r²SCAN predicts that Cs3CuF5 (C2/c) has a density of 4.55 g cm⁻³, a formation energy ΔE_cp relative to the most competing phases of 93 meV/atom and a cohesive energy E_c of 3.67 eV/atom.
r2SCAN+U predicts that NiCoF6 (P-1) has a density of 4.24 g cm⁻³ and a formation energy ΔE_cp relative to the most competing phases of 8 meV/atom.
r2SCAN+U gives Ba2MnScO5 (Pnma) a density of 5.64 g cm⁻³ and a formation energy ΔE_cp relative to the most competing phases of 13 meV/atom.
r2SCAN+U+rVV10 predicts that (NO2)CoNF4 (P2/m) has a density of 2.62 g cm⁻³ and a formation energy ΔE_cp relative to the most competing phases of 7 meV/atom.
GGA-PBE predicts that Na2PtO2 (Immm) has a density of 6.43 g cm⁻³, a formation energy ΔE_cp relative to the most competing phases of -12 meV/atom and a cohesive energy E_c of 3.88 eV/atom.
r²SCAN predicts that Na2ZnH4 (I-4) has a density of 1.76 g cm⁻³, a formation energy ΔE_cp relative to the most competing phases of 66 meV/atom and a cohesive energy E_c of 2.02 eV/atom.
r2SCAN+U gives MgWMoO4 (Ima2) a density of 7.28 g cm⁻³ and a formation energy ΔE_cp relative to the most competing phases of 124 meV/atom.
r2SCAN+rVV10 predicts that MnO(SeO3) (P2_1/m) has a density of 4.66 g cm⁻³, a formation energy ΔE_cp relative to the most competing phases of 122 meV/atom and a cohesive energy E_c of 4.26 eV/atom. Experiment gives MnO(SeO3) (α, NiSO4 type, Cmcm) a density of 4.311 g/cm³ (X-ray density).
r2SCAN+U predicts that manganese monoxide (Pmn2_1) has a density of 4.28 g cm⁻³ and a formation energy ΔE_cp relative to the most competing phases of 54 meV/atom. When MnO (Fm-3m) is measured, the density is 5.44 g/cm³ (given as specific gravity).
r²SCAN gives W3Ir2B13 (P-6m2) a density of 11.15 g cm⁻³, a formation energy ΔE_cp relative to the most competing phases of 30 meV/atom, a cohesive energy E_c of 6.83 eV/atom and a DOS(E_F) of 0.27 per eV per atom.
r²SCAN gives HZO (I-4m2) a density of 6.51 g cm⁻³ and a cohesive energy E_c of 7.63 eV/atom.
GGA-PBEsol predicts that Mg3Co8Ni12B6 (Fm-3m) has a density of 7.66 g cm⁻³ and a DOS(E_F) of 0.97 per eV per atom.
r²SCAN gives Eu2PBr2 (P-3m1) a density of 5.19 g cm⁻³, a formation energy ΔE_cp relative to the most competing phases of 27 meV/atom, a cohesive energy E_c of 3.99 eV/atom and a DOS(E_F) of 1.11 per eV per atom.
r²SCAN predicts that Mn2NiP2 (P-4m2) has a density of 5.64 g cm⁻³, a cohesive energy E_c of 4.18 eV/atom and a DOS(E_F) of 0.34 per eV per atom.
r2SCAN+rVV10 gives Rb2AuBi (Cmcm) a density of 6.28 g cm⁻³, a formation energy ΔE_cp relative to the most competing phases of -31 meV/atom and a cohesive energy E_c of 2.49 eV/atom.
r²SCAN gives Na2Mn(SO4)F2 (C2/c) a density of 3.25 g cm⁻³, a formation energy ΔE_cp relative to the most competing phases of 2 meV/atom and a cohesive energy E_c of 4.39 eV/atom.
r²SCAN predicts that Zr2Ni2In (P4_2/mnm) has a density of 8.05 g cm⁻³, a cohesive energy E_c of 5.16 eV/atom and a DOS(E_F) of 0.567 per eV per atom.
r²SCAN gives Ba2LaNbO6 (C2/m) a density of 6.18 g cm⁻³ and a cohesive energy E_c of 6.44 eV/atom.
r²SCAN predicts that Hf2Zr3N (R-3m) has a density of 9.15 g cm⁻³, a formation energy ΔE_cp relative to the most competing phases of 81 meV/atom, a cohesive energy E_c of 6.39 eV/atom and a DOS(E_F) of 1.03 per eV per atom.
r²SCAN predicts that MnHg4 (C2/m) has a density of 12.54 g cm⁻³, a formation energy ΔE_cp relative to the most competing phases of 82 meV/atom, a cohesive energy E_c of 0.93 eV/atom and a DOS(E_F) of 0.40 per eV per atom.
r²SCAN predicts that Ba2ZnO2I2 (C2/m) has a density of 5.29 g cm⁻³ and a cohesive energy E_c of 4.18 eV/atom.
r²SCAN predicts that LiURuO6 (P-31c) has a density of 7.17 g cm⁻³, a formation energy ΔE_cp relative to the most competing phases of 22 meV/atom and a cohesive energy E_c of 5.61 eV/atom.
GGA-PBEsol gives PbB2O3F2 (P31m) a density of 6.23 g cm⁻³.
r2SCAN+D4 predicts that zinc iodate (P2_1) has a density of 5.30 g cm⁻³ and a formation energy ΔE_cp relative to the most competing phases of -88 meV/atom. As measured, Zn(IO3)2 (phase not stated) has a density of 5.063 g/cm³ (278 K).
r²SCAN predicts that NiGa (P2_13) has a density of 8.72 g cm⁻³, a formation energy ΔE_cp relative to the most competing phases of 7 meV/atom, a cohesive energy E_c of 4.14 eV/atom and a DOS(E_F) of 0.34 per eV per atom.
r²SCAN predicts that BaYb2As2 (P-3m1) has a density of 6.52 g cm⁻³, a formation energy ΔE_cp relative to the most competing phases of 27 meV/atom, a cohesive energy E_c of 3.73 eV/atom and a DOS(E_F) of 0.92 per eV per atom.
GGA-PBEsol gives TlNO3 (Pnma) a density of 5.65 g cm⁻³. When TlNO3 (orthorhombic, Pnma) is measured, the density is 5.55 g/cm³.
r²SCAN gives NiMnSe2 (R3m) a density of 5.59 g cm⁻³, a formation energy ΔE_cp relative to the most competing phases of 97 meV/atom and a cohesive energy E_c of 3.77 eV/atom.
r2SCAN+rVV10 gives cadmium silicon arsenide (P-4m2) a density of 5.08 g cm⁻³, a cohesive energy E_c of 3.16 eV/atom and a DOS(E_F) of 0.011 per eV per atom. Experimentally, CdSiAs2 (chalcopyrite, I-42d) has a density of 5.12 g/cm³ (from lattice constants).
r²SCAN predicts that Mg2BeN2 (P21/c) has a density of 2.70 g cm⁻³ and a cohesive energy E_c of 4.33 eV/atom.
r2SCAN+rVV10 predicts that KReN2 (P6_3/mmc) has a density of 8.89 g cm⁻³, a formation energy ΔE_cp relative to the most competing phases of 29 meV/atom and a cohesive energy E_c of 5.01 eV/atom.
r²SCAN gives RuPdGa2 (Fm-3m) a density of 10.38 g cm⁻³, a cohesive energy E_c of 4.47 eV/atom and a DOS(E_F) of 0.41 per eV per atom.